Simulation summary

| Crystal | Space group | System | Theory | Remark | Result |
|---|---|---|---|---|---|
| 8H-zinc monosulfide | P6₃mc, No. 186 | positive charge carriers (holes) | r²SCAN + spin-orbit coupling | - | absolute Seebeck coefficient S(T = 600 K) at doping level N = 1e+18 cm⁻³ 667 uV/K; absolute Seebeck coefficient S(T = 600 K) at doping level N = 1e+19 cm⁻³ 470 uV/K; absolute Seebeck coefficient S(T = 600 K) at doping level N = 1e+20 cm⁻³ 277 uV/K |
| Cu2MgSiS4 | I-42m | electrons | HSE06 + spin-orbit coupling | - | absolute Seebeck coefficient S(T = 600 K) at doping level N = 1e+18 cm⁻³ -434 uV/K; absolute Seebeck coefficient S(T = 600 K) at doping level N = 1e+19 cm⁻³ -246 uV/K; absolute Seebeck coefficient S(T = 600 K) at doping level N = 1e+20 cm⁻³ -129 uV/K; absolute Seebeck coefficient S(T = 600 K) at doping level N = 1e+21 cm⁻³ -99 uV/K |
| AgZnInF6 | P-31c | electrons | HSE06 + spin-orbit coupling | - | absolute Seebeck coefficient S(T = 600 K) at doping level N = 1e+18 cm⁻³ -492 uV/K; absolute Seebeck coefficient S(T = 600 K) at doping level N = 1e+19 cm⁻³ -297 uV/K; absolute Seebeck coefficient S(T = 600 K) at doping level N = 1e+20 cm⁻³ -126 uV/K |
| Sr₃CaSe₄ | P4/mmm, No. 123 | positive charge carriers (holes) | r²SCAN + spin-orbit coupling | - | absolute Seebeck coefficient S(T = 600 K) at doping level N = 1e+18 cm⁻³ 594 uV/K; absolute Seebeck coefficient S(T = 600 K) at doping level N = 1e+19 cm⁻³ 396 uV/K; absolute Seebeck coefficient S(T = 600 K) at doping level N = 1e+20 cm⁻³ 207 uV/K; absolute Seebeck coefficient S(T = 600 K) at doping level N = 1e+21 cm⁻³ 74 uV/K |
| Ba₂YGeS₅ | Cmc2₁, No. 36 | positive charge carriers (holes) | r²SCAN + spin-orbit coupling | The undoped crystal's own electrons and holes change the coefficient by 10 μV/K or more up to 10²¹ per cm³ at 300 K, up to 10²¹ at 600 K and up to 10²¹ at 900 K, and the second set's often at heavier doping and lower temperature too. Those values, of which some even have their sign reversed, hang on the overlap, and on giving electrons and holes the same relaxation time. r2SCAN can close a real gap. HSE06 gives these bands no gap | absolute Seebeck coefficient S(T = 600 K) at doping level N = 1e+18 cm⁻³ 0 uV/K; absolute Seebeck coefficient S(T = 600 K) at doping level N = 1e+19 cm⁻³ 0 uV/K; absolute Seebeck coefficient S(T = 600 K) at doping level N = 1e+20 cm⁻³ 0 uV/K; absolute Seebeck coefficient S(T = 600 K) at doping level N = 1e+21 cm⁻³ -4 uV/K |
| Ba₂P₇Cl | P2₁/m, No. 11 | electrons as charge carriers | HSE06 + spin-orbit coupling | - | absolute Seebeck coefficient S(T = 600 K) at doping level N = 1e+18 cm⁻³ -594 uV/K; absolute Seebeck coefficient S(T = 600 K) at doping level N = 1e+19 cm⁻³ -396 uV/K; absolute Seebeck coefficient S(T = 600 K) at doping level N = 1e+20 cm⁻³ -210 uV/K; absolute Seebeck coefficient S(T = 600 K) at doping level N = 1e+21 cm⁻³ -76 uV/K |
| Ag₂MgSiS₄ | I-4, No. 82 | positive charge carriers (holes) | HSE06 + spin-orbit coupling | - | absolute Seebeck coefficient S(T = 600 K) at doping level N = 1e+18 cm⁻³ 743 uV/K; absolute Seebeck coefficient S(T = 600 K) at doping level N = 1e+19 cm⁻³ 544 uV/K; absolute Seebeck coefficient S(T = 600 K) at doping level N = 1e+20 cm⁻³ 348 uV/K; absolute Seebeck coefficient S(T = 600 K) at doping level N = 1e+21 cm⁻³ 166 uV/K |
| luzonite-type InGa₃As₄ | - | electrons as charge carriers | HSE06 + spin-orbit coupling | - | absolute Seebeck coefficient S(T = 600 K) at doping level N = 1e+18 cm⁻³ -230 uV/K; absolute Seebeck coefficient S(T = 600 K) at doping level N = 1e+19 cm⁻³ -89 uV/K |
| PtCr₂O₈ | C2/m, No. 12 | electrons as charge carriers | r²SCAN + spin-orbit coupling | The undoped crystal's own electrons and holes change the coefficient by 10 μV/K or more up to 10¹⁹ per cm³ at 900 K, and the second set's often at heavier doping and lower temperature too. Those values hang on the gap, and on giving electrons and holes the same relaxation time. r2SCAN usually makes a gap too narrow. HSE06 gives these bands a gap of 2.12 eV | absolute Seebeck coefficient S(T = 600 K) at doping level N = 1e+18 cm⁻³ -698 uV/K; absolute Seebeck coefficient S(T = 600 K) at doping level N = 1e+19 cm⁻³ -502 uV/K; absolute Seebeck coefficient S(T = 600 K) at doping level N = 1e+20 cm⁻³ -306 uV/K; absolute Seebeck coefficient S(T = 600 K) at doping level N = 1e+21 cm⁻³ -129 uV/K |
| Sr(AsF₆)F | P-1, No. 2 | electrons as charge carriers | r²SCAN + spin-orbit coupling | - | absolute Seebeck coefficient S(T = 600 K) at doping level N = 1e+18 cm⁻³ -584 uV/K; absolute Seebeck coefficient S(T = 600 K) at doping level N = 1e+19 cm⁻³ -387 uV/K; absolute Seebeck coefficient S(T = 600 K) at doping level N = 1e+20 cm⁻³ -198 uV/K; absolute Seebeck coefficient S(T = 600 K) at doping level N = 1e+21 cm⁻³ -59 uV/K |
| pyrochlore yttrium hafnate | Fd-3m, No. 227 | positive charge carriers (holes) | r²SCAN + spin-orbit coupling | - | absolute Seebeck coefficient S(T = 600 K) at doping level N = 1e+18 cm⁻³ 745 uV/K; absolute Seebeck coefficient S(T = 600 K) at doping level N = 1e+19 cm⁻³ 547 uV/K; absolute Seebeck coefficient S(T = 600 K) at doping level N = 1e+20 cm⁻³ 353 uV/K; absolute Seebeck coefficient S(T = 600 K) at doping level N = 1e+21 cm⁻³ 180 uV/K |
| Zn5Se4S | R3m | electrons | HSE06 + spin-orbit coupling | - | absolute Seebeck coefficient S(T = 600 K) at doping level N = 1e+18 cm⁻³ -343 uV/K; absolute Seebeck coefficient S(T = 600 K) at doping level N = 1e+19 cm⁻³ -161 uV/K; absolute Seebeck coefficient S(T = 600 K) at doping level N = 1e+20 cm⁻³ -47 uV/K |
| SrCaTe₂ | R-3m, No. 166 | electrons as charge carriers | HSE06 + spin-orbit coupling | - | absolute Seebeck coefficient S(T = 600 K) at doping level N = 1e+18 cm⁻³ -568 uV/K; absolute Seebeck coefficient S(T = 600 K) at doping level N = 1e+19 cm⁻³ -371 uV/K; absolute Seebeck coefficient S(T = 600 K) at doping level N = 1e+20 cm⁻³ -184 uV/K; absolute Seebeck coefficient S(T = 600 K) at doping level N = 1e+21 cm⁻³ -55 uV/K |
| SrAlB3O7 | Cmme | electrons | r²SCAN + spin-orbit coupling | - | absolute Seebeck coefficient S(T = 600 K) at doping level N = 1e+18 cm⁻³ -561 uV/K; absolute Seebeck coefficient S(T = 600 K) at doping level N = 1e+19 cm⁻³ -365 uV/K; absolute Seebeck coefficient S(T = 600 K) at doping level N = 1e+20 cm⁻³ -182 uV/K; absolute Seebeck coefficient S(T = 600 K) at doping level N = 1e+21 cm⁻³ -64 uV/K |
| BaSr₄S₅ | Immm, No. 71 | electrons as charge carriers | r²SCAN + spin-orbit coupling | - | absolute Seebeck coefficient S(T = 600 K) at doping level N = 1e+18 cm⁻³ -587 uV/K; absolute Seebeck coefficient S(T = 600 K) at doping level N = 1e+19 cm⁻³ -389 uV/K; absolute Seebeck coefficient S(T = 600 K) at doping level N = 1e+20 cm⁻³ -199 uV/K; absolute Seebeck coefficient S(T = 600 K) at doping level N = 1e+21 cm⁻³ -65 uV/K |
| beta-BaZr(PO₄)₂ | - | positive charge carriers (holes) | r²SCAN + spin-orbit coupling | The holes are so heavy that they may hop rather than move in bands, which the calculation assumes | absolute Seebeck coefficient S(T = 600 K) at doping level N = 1e+18 cm⁻³ 871 uV/K; absolute Seebeck coefficient S(T = 600 K) at doping level N = 1e+19 cm⁻³ 672 uV/K; absolute Seebeck coefficient S(T = 600 K) at doping level N = 1e+20 cm⁻³ 474 uV/K; absolute Seebeck coefficient S(T = 600 K) at doping level N = 1e+21 cm⁻³ 275 uV/K |